Al1 As2 Ga2 In1 Sb2 in Cm, no. 8 was studied in r2SCAN, where its average distance between Al and its 4 nearest neighbours equals 2.572 Å and its average distance between Ga and its 4 nearest neighbours equals 2.584 Å.
Within r2SCAN, Ga6AlBP4Sb4 in Cm is found to have an average distance between Al and its 4 nearest neighbours of 2.537 Å and an average distance between B and its 4 nearest neighbours of 2.264 Å.
Sr2Pd3ZnAl2Ga2 in I212121 was studied in r2SCAN, where its average distance between Al and its 4 nearest neighbours equals 2.560 Å.
Al3 As2 Ga1 P2 in P1̄, no. 2 was studied in HSE06, where its average distance between Al and its 4 nearest neighbours equals 2.465 Å.